DFT results

Task: estimate the HSEsol result for a neutral Ir_Mg center in monoclinic MgIrZn (#12) (supercell of 36 atoms).
Answer: density of states within about 0.4 eV of the Fermi level 0.387 states/eV per atom

Q: What does HSE06 hybrid DFT give for trigonal Ba3ScSn2O9 (#164)?
A: The density of states within about 0.4 eV of the Fermi level is 0.528 states/eV per atom.

Q: What does optB88-vdW give for tetragonal NbPt5Pd2 (#139)?
A: The density of states within about 0.4 eV of the Fermi level is 0.864 states/eV per atom.

Q: What does rMS-RPBEl give for a neutral V_Hf center in tetragonal Hf2Pt9Ga (#123) (supercell of 24 atoms)?
A: The density of states within about 0.4 eV of the Fermi level is 0.612 states/eV per atom.

Q: What does DFT (PBEsol) give for tetragonal YNi4As2 (#136)?
A: The density of states within about 0.4 eV of the Fermi level is 0.750 states/eV per atom.

Q: What does optB88-vdW give for monoclinic CuAg3Br2Cl6 (#8)?
A: The density of states within about 0.4 eV of the Fermi level is 0.640 states/eV per atom.

Q: What does r2SCAN meta-GGA give for an In_Ag center (site 3 of 3) in monoclinic CaAg6Al6 (#12) (sublattice concentration 1/12)?
A: The density of states within about 0.4 eV of the Fermi level is 0.275 states/eV per atom.

Q: What does r2SCAN+D3(BJ)-ATM give for a neutral Al vacancy in Ca3Mg2Al (Cmmm) (36-atom cell)?
A: The density of states within about 0.4 eV of the Fermi level is 0.659 states/eV per atom.

Task: estimate the HSE06 hybrid DFT result for tetragonal Sr2Pd (#139).
Answer: density of states within about 0.4 eV of the Fermi level 0.518 states/eV per atom

Q: What does r2SCAN+rVV10 give for a Nb_W center in B2 W0.5Mo0.5 (x_Nb = 25%)?
A: The density of states within about 0.4 eV of the Fermi level is 0.470 states/eV per atom.

Q: What does DFT (PBEsol) give for an Al_Co center in cubic HfCo4Ag (#216) (sublattice concentration 1/16)?
A: The density of states within about 0.4 eV of the Fermi level is 1.156 states/eV per atom, the spin polarisation near the Fermi level is -52.76 %, the net spin moment of the cell is 14.89 μB and the largest spin moment on one atom is 1.217 μB.

Q: What does rVV10 give for a neutral Ge interstitial in CaGe2P2 (R-3m) (35-atom cell)?
A: The density of states within about 0.4 eV of the Fermi level is 0.176 states/eV per atom.

Task: estimate the OFR2 result for tetragonal Hf4GaSi (#97).
Answer: density of states within about 0.4 eV of the Fermi level 0.738 states/eV per atom

Q: What does HSE06 hybrid DFT give for orthorhombic ScZr7 (#71)?
A: The density of states within about 0.4 eV of the Fermi level is 0.607 states/eV per atom.

Q: What does rVV10 give for a Hf_Nb center (site 3 of 3) in 4H-NbSe2 (#187) (sublattice concentration 1/12)?
A: The density of states within about 0.4 eV of the Fermi level is 0.744 states/eV per atom.

Q: What does DFT (PBEsol) give for an Au_Al center in cubic Co2FeAl (#225) (sublattice concentration 1/8)?
A: The density of states within about 0.4 eV of the Fermi level is 0.501 states/eV per atom, the spin polarisation near the Fermi level is -5.61 %, the net spin moment of the cell is 38.65 μB and the largest spin moment on one atom is 2.706 μB.

Task: estimate the r2SCAN meta-GGA result for In substituting for Sn in La6SnBi (P4/mmm) (1 in 4).
Answer: density of states within about 0.4 eV of the Fermi level 1.192 states/eV per atom

Q: What does HSE06 hybrid DFT give for a Zn_Al center in rhombohedral Mo3Co3Al2 (#155) (sublattice concentration 1/8)?
A: The density of states within about 0.4 eV of the Fermi level is 0.580 states/eV per atom.

Q: What does DFT (PBEsol) give for a neutral V_I center (site 1 of 2) in tetragonal Cs2NbClI5 (#107) (supercell of 36 atoms)?
A: The density of states within about 0.4 eV of the Fermi level is 0.790 states/eV per atom.

Task: estimate the DFT (PBEsol) result for an Al_Pt center in tetragonal CoPtCu2 (#99) (sublattice concentration 1/8).
Answer: density of states within about 0.4 eV of the Fermi level 0.787 states/eV per atom, spin polarisation near the Fermi level -49.89 %, net spin moment of the cell 13.89 μB and largest spin moment on one atom 1.650 μB

Task: estimate the HISS result for trigonal BaY2S3 (#164).
Answer: density of states within about 0.4 eV of the Fermi level 0.317 states/eV per atom

Task: estimate the DFT (PBEsol) result for a neutral Au_Ge center (next to 4 Au and 4 Zr) in monoclinic ZrAuGe2 (#12) (supercell of 32 atoms).
Answer: density of states within about 0.4 eV of the Fermi level 0.428 states/eV per atom

Task: estimate the DFT (PBEsol) result for monoclinic Ag7Au2Cu (#6).
Answer: density of states within about 0.4 eV of the Fermi level 0.258 states/eV per atom and highest zone-centre vibration of the computed cell 182.3 cm⁻¹

Q: What does r2SCAN meta-GGA give for a Rh_V center in paramontroseite VO2 (sublattice concentration 1/8)?
A: The density of states within about 0.4 eV of the Fermi level is 0.334 states/eV per atom, the spin polarisation near the Fermi level is 97.47 %, the net spin moment of the cell is 6 μB and the largest spin moment on one atom is 1.010 μB.